Calculated properties

crystal & space group & case & method & remark & result \\
\hline
amorphous In-Ga-Zn oxide (In:Ga:Zn = 2:3:1) & - & In atom (bonded to 6 O at 2.08 to 2.35 Å), defect-free, quenched sample 3 & r²SCAN with semicore states & such values missed their lab check, which had only other elements; a learned potential made the glass & quadrupole coupling C_Q of ¹¹⁵In 219 MHz \\
amorphous mixed oxide of indium, gallium and zinc in the atomic proportions 2:1:3 & - & O atom (bonded to 3 In and 1 Zn; 2.87 Å from the defect) at interstitial H (charge +1; as a hydroxyl; nearest metals In at 2.6 Å, Ga at 2.6 Å, In at 2.7 Å, In at 3.1 Å and In at 3.2 Å) & r2SCAN meta-GGA & not checked against measurements; a learned potential made the glass; includes a lasting rearrangement of the glass; without the cell's charged background, about 0.2 eV higher per unit of positive charge; with the core hole its sign may differ & initial-state O 1s binding-energy shift (relative to its element's mean in the defect-free film) -0.02 eV; initial-state O 1s binding-energy shift (relative to the same atom without the defect) -0.09 eV \\
cluster of 4 Mg atoms on a MoTe2 monolayer & - & energetically best arrangement flat on the substrate & r²SCAN+rVV10 & - & shortest Mg-Mg distance within the cluster 3.08 Å; shortest distance to a surface Te atom 3.09 Å; net Bader charge on the cluster 1.98 e; net Hirshfeld spin moment on the cluster 0.0 μB; adhesion energy against the free cluster frozen in this shape (positive if bound) 2.11 eV \\
zinc-blende SiGe & F-43m & interstitial H next to interstitial O, an ordered alloy, net spin 1 μB at charge 0 and 0 μB at charge -1 & HISS & one charge is never the lowest (negative U); such values missed their lab check & relaxation energy (charge 0, from the geometry of charge -1) 0.47 eV; Huang Rhys factor (charge 0, from the geometry of charge -1) 27; effective phonon energy (charge 0, along the 0/-1 configuration coordinate) 17 meV; relaxation energy (charge -1, from the geometry of charge 0) 0.52 eV; Huang Rhys factor (charge -1, from the geometry of charge 0) 22; effective phonon energy (charge -1, along the 0/-1 configuration coordinate) 24 meV \\
anatase TiO2 & I41/amd & N on O's site, net spin 1 μB at charge +4 and 2 μB at charge +3, in a metastable form at charge +4 & HISS & it has rearranged away from the named sites; one charge is never the lowest (negative U); such values missed their lab check & relaxation energy (charge +4, from the geometry of charge +3) 2.67 eV \\
Al4Sb3As & #215 & Fe(Al) defect, alloy with ordered site occupancies & r²SCAN+rVV10 & - & unpaired electrons (charge 0) 5; unpaired electrons (charge -1) 4; local moment on the Fe atom (charge 0, in its PAW sphere) 3.55 μB; local moment on the Fe atom (charge -1, in its PAW sphere) 3.29 μB \\
dissociation step *Ru(CO)5 → *Ru(CO)4 + *CO on H/Ru(0001) with 10.1 H atoms per nm² already on the surface & - & supercell area of 1.59 nm² & harmonic transition-state theory on rev-vdW-DF2 & this method missed its lab check on clean surfaces' barriers; the search may have missed a lower arrangement of the layer; may be too fast, as any rise to the separated fragments isn't counted & log10 of the reaction probability per collision from the gas (300 °C, if the layer doesn't block it) 0.0 \\
surface-bound Al(N(CH3)2)2(acac) on RuAl(110) terminated by both aluminum and ruthenium atoms & - & acac: acetylacetonate & rev-vdW-DF2 & - & zero-point energy change on adsorption 0.01 eV; net Bader charge on the adsorbate -0.70 e; work function change on adsorption (one adsorbate per 1.77 nm²) -0.85 eV; highest harmonic wavenumber of the adsorbate 3099 cm-1 \\
gas-phase formation of TaBrF4 and BBr2F from TaF5 and BBr3 via ligand exchange & - & - & CCSD(T)//ωB97X-D3(BJ) & not checked against measurements; part of the path wasn't followed, so the barrier may be higher; its basis overbinds saddles with such heavy atoms, so the barrier is probably too low & transition-state enthalpy at 298 K (relative to the separated reactants, singlet path) -12.5 kJ/mol \\
amorphous In-Ga-Zn oxide (In:Ga:Zn = 3:1:1) & - & Ga atom (bonded to 4 O; 2.36 Å from the defect) at interstitial H (charge -1; as a hydroxyl; nearest metals Ga at 2.4 Å, Zn at 2.5 Å, In at 2.6 Å, In at 2.8 Å and In at 2.9 Å) & HSE06 on r²SCAN geometries & such values missed their lab check; a learned potential made the glass; it may ionize in a larger cell; metals trap two of the electrons, and in HSE06 such forms are almost never as stable as charge +1; includes a lasting rearrangement of the glass & quadrupole coupling C_Q of ⁷¹Ga 26.3 MHz \\
bixbyite indium(III) oxide & #206 & B(In) defect, In site of C2 symmetry, charge state +3, 1 unpaired electrons, B displaced off the site, carrier scattering excluded, 1×10^20 cm^-3 defects & r²SCAN + T-matrix and Boltzmann transport & this method missed its lab check on dopants that give free carriers; leaves out scattering by the defect's spin or reorientation & mean phonon-defect scattering rate from the mass change alone (0.5 THz) 0.012 ns⁻¹; mean phonon-defect scattering rate from the mass change alone (1 THz) 0.18 ns⁻¹; mean phonon-defect scattering rate from the mass change alone (1.5 THz) 0.85 ns⁻¹; mean phonon-defect scattering rate from the mass change alone (2 THz) 2.5 ns⁻¹; mean phonon-defect scattering rate from the mass change alone (3 THz) 11 ns⁻¹; mean phonon-defect scattering rate from the mass change alone (4 THz) 35 ns⁻¹ \\
wurtzite GaN & P63mc & Li on Ga's site next to Sc on Ga's site, charge -2, Cs symmetry, local vibrational mode: the 3rd highest of 9, mostly of atoms other than the defect's Li & r2SCAN meta-GGA & may lie within the host's longitudinal optical band & harmonic wavenumber 756 cm-1 \\
N-covered Rh(111) at a coverage of 16.1 N atoms/nm², starting from the clean surface & - & 0.75 nm² supercell & r²SCAN+rVV10 & a rebuilt layer, which a real surface needn't reach; r2SCAN+rVV10's magnetism here may be an artefact; this method missed its lab check on level shifts & work function 5.71 eV; change in work function from the unmodified surface 0.47 eV \\
F-terminated Si(100)-(2×1) (one F per dimer atom) & - & one impact of a neutral 75 eV Ar atom, perpendicular incidence, impact site 0.1 Å from the centre of the largest hollow among the top atoms, path missing Si (1.2 Å below the top) by 1.89 Å and Si (2.5 Å below the top) by 0.15 Å, slab temperature 0 K, depth origin at the host's highest atom, increasing downward & r²SCAN molecular dynamics & the slab is thin for this impact; one trajectory, not a mean & depth of the projectile (at 0.7 fs) -3.39 Å; depth of the projectile (at 4.1 fs) -2.74 Å; depth of the projectile (at 7.5 fs) -2.09 Å; depth of the projectile (at 10.9 fs) -1.44 Å; depth of the projectile (at 14.4 fs) -0.79 Å; depth of the projectile (at 17.8 fs) -0.14 Å \\
short-circuited W(111)/Pca2_1-Hf0.5Zr0.5O2(001)/W(111) heterostructure & - & monodomain ferroelectric 8 cation layers thick, bcc W strained to be commensurate with it, ordered cation sublattice, sharp interfaces, zero of polarization at cubic fluorite & r²SCAN+rVV10 & this method missed its lab check; the electrode is strained by up to 6.7%; includes any change in the interface's bonding & change in the electron barrier on polarization switching (pointing away from the electrode minus toward it) -0.91 eV; effective screening length -0.062 Å \\
Hf-site In near the a-HfO2/a-InGa3Zn2O8 interface & - & interface 2, depth 0.6 Å into a-HfO2, 6 oxygen neighbors & HSE06 hybrid DFT & one site in one model; a metastable level; includes a wider rearrangement of the stack; involves a charge at which the stack's own anions bond to each other; not converged with the cell's size; this method missed its lab check; includes rebonding & mass-weighted displacement ΔQ between the charge states (+1/0) 23.5 amu^½ Å \\
low-cristobalite SiO2(101) (single-silanol coverage: 4.9 nm⁻²) & - & band of the rock of CH3 bonded to Si (the highest in wavenumber of 3 such; 3 modes per cell) at the reacting site before the step O-SiMe3* + AlMe2(OiPr) → O-AlMe(OiPr)* + SiMe4 (earlier: SiMe3(NMe2) binds at O-H and loses NMe2 as HNMe2), 1.6 nm² surface cell & GGA-PBEsol & not checked against measurements; rough, from few k-points & infrared intensity (per cell, summed over both in-plane directions) 390 km/mol \\
hydroxylated m-HfO2(-111) with 2.3 terminal and 2.3 bridging OH groups per nm² & - & band of the bend of OH bonded to two Hf (the higher in wavenumber of 2 such; 2 modes per cell) at the reacting site before the step O-H* + SiH3(NSi2H6) → O-SiH3* + disilazane, 1.3 nm² surface cell & rev-vdW-DF2 & not checked against measurements & infrared intensity (per cell, field normal to the surface) 1.4 km/mol \\
monoclinic zirconium dioxide & #14 & La(Zr)-Nb(Zr) pair, charge -1, spin 1/2, about C1 symmetry, nucleus: Zr with 7 O at 2.06 to 2.27 Å, 3.4 Å from the atom with the most spin & r²SCAN on HSE06 geometries & hardly checked against measurements for such a metal; the isotropic part is numerically unsure by about 3 MHz; the isotropic part lacks core polarization; in a test radical the isotropic part was over 25% off the all-electron value & isotropic ⁹¹Zr hyperfine coupling a -9.43 MHz \\
CuAu-I ordered InGaAs2 & - & Mo(Ga) defect, alloy with ordered site occupancies, energetically preferred defect structure taken separately for each charge & HSE06 hybrid DFT & not checked against measurements & lowest principal value of the elastic dipole (positive if it expands the crystal) (charge +1, Fermi level at the valence band top) -0.5 eV; middle principal value of the elastic dipole (positive if it expands the crystal) (charge +1, Fermi level at the valence band top) 2.7 eV; highest principal value of the elastic dipole (positive if it expands the crystal) (charge +1, Fermi level at the valence band top) 2.7 eV \\
an extra Y atom in amorphous silicon oxycarbide with 9% C and no H & - & mean over cells' lowest sites & r²SCAN+rVV10 on r²SCAN geometries & not checked against measurements; the glass is a bond-switching model & transition level above valence band (+1/0) 3.64 eV \\
antipolar orthorhombic (Pbca) Hf0.5Zr0.5O2 with Al on 6.25% of the cation sites and W on 3.12% of the cation sites & - & stress-free, one quasi-random Zr15Hf14Al2WO64 cell & r²SCAN+rVV10 & - & effective coordination number of W 6.4; mean bond length of W 1.968 Å; effective coordination number of O 3.3; mean bond length of O 2.116 Å \\
h-boron nitride & - & B(N)-H(i) pair, experimental lattice constants, q = +1 & r2SCAN meta-GGA & such values missed their lab check, which had only other elements & initial-state B 1s binding-energy shift from the perfect crystal (one atom 3.4 Å from the defect's centre) 1.08 eV; initial-state B 1s binding-energy shift from the perfect crystal (mean over 2 atoms 3.7 Å from the defect's centre) 1.10 eV \\
wurtzite aluminum nitride & #186 & N(i)-N(i) pair, charge -1, C1 symmetry, local vibrational mode: the 3rd highest of 3 found about its light atoms & RPBE at r²SCAN's lattice & the defect has a further local mode, which wasn't calculated & harmonic wavenumber 967 cm-1 \\
adsorbate-free (111) surface of CoSi2 with Si/Co/Si as its top three atomic layers & - & surface Co atom (bonded to 7 Si, and to Ti of the adsorbate; 0.7 Å below the adsorbate-free surface's top heavy atom) beside intact adsorbed Ti(OMe)4, surface coverage 0.91 nm⁻² & PBEsol ΔSCF on r²SCAN+rVV10 geometries & its lab check passed, but had no case like this; its calibration, in a metal, may not carry over & core-level Co 2p3/2 binding energy (from the Fermi level, calibrated to one measured line) 778.86 eV \\
Ta4N3 & #139 & Na(Ta) defect, NaCl-type lattice with ordered vacancies, most favourable of the nonequivalent sites & r2SCAN meta-GGA & not checked against measurements; the ideal crystal is unstable in this method & solution energy (against bulk Na and bulk Ta) 0.52 eV \\
Ga at the Σ5 symmetric tilt grain boundary with [001] tilt axis and (310) GB plane in bcc Mo & - & 1 solute atom per 0.78 nm² & r2SCAN meta-GGA & not checked against measurements & free-surface segregation energy from a substitutional site in bulk Mo (negative if bound) (solute at its most stable site on either fracture surface) -1.81 eV \\
rutile tin dioxide & #136 & Nb(Sn) defect, ground-state structure at each charge state q & r2SCAN meta-GGA & not checked against measurements & lowest principal value of the elastic dipole (positive if it expands the crystal) (charge +1, Fermi level at the valence band top) -4.9 eV; middle principal value of the elastic dipole (positive if it expands the crystal) (charge +1, Fermi level at the valence band top) -3.6 eV; highest principal value of the elastic dipole (positive if it expands the crystal) (charge +1, Fermi level at the valence band top) -0.5 eV \\
the reactant complex of the gas-phase ligand exchange TaHI4 + BH3 → TaH2I3 + BH2I & - & singlet & ωB97M-V//ωB97X-D3(BJ) & not checked against measurements & enthalpy at 298 K relative to the separated reactants -133.5 kJ/mol \\
gaseous Mo(NtBu)2F2 & - & name: bis(tert-butylimido)difluoromolybdenum & G0W0@ωB97X-D3(BJ)//ωB97X-D3(BJ) & not checked against measurements & binding energy of occupied level 1 (counted from the highest, with levels of like energy grouped) 9.2 eV; binding energy of occupied level 2 (counted from the highest, with levels of like energy grouped) 9.8 eV; binding energy of occupied level 3 (counted from the highest, with levels of like energy grouped) 10.5 eV; binding energy of occupied level 4 (counted from the highest, with levels of like energy grouped) 10.7 eV; binding energy of occupied level 5 (counted from the highest, with levels of like energy grouped) 12.2 eV; binding energy of occupied level 6 (counted from the highest, with levels of like energy grouped) 12.6 eV \\
Rh-site Ru at the coincidence interface of RhAl(110) on O-terminated α-quartz SiO2(0001) & - & preferred site, area per solute 1.25 nm², surface cell ratio 10:6, relative rotation 0°, residual SiO2 strain 0.9% / -1.1% & r2SCAN meta-GGA & an idealized interface, with no sites tried inside the SiO2; the partner has distorted & shortest Ru-Rh distance from the solute 2.60 Å; shortest Ru-Al distance from the solute 2.84 Å; shortest Ru-O distance from the solute 3.02 Å; Bader charge of the Ru solute 0.14 e; Hirshfeld magnetic moment of the Ru solute 1.97 μB; Voronoi volume of the Ru solute 17.0 Å³ \\
cubic diamond (carbon) & - & Ge(C)-Vac(C) pair, charge +1, spin 1/2, about C2h symmetry, nucleus: C with 4 C at 1.51 to 1.55 Å, 1.51 Å from the atom with the most spin, mean of 4 alike & DD-PBE0 on HSE06 geometries & - & isotropic ¹³C hyperfine coupling a -6.49 MHz; axial ¹³C hyperfine coupling b (A∥ = a + 2b) 1.76 MHz; net spin on the atom (in its Voronoi cell) 0.006 electrons \\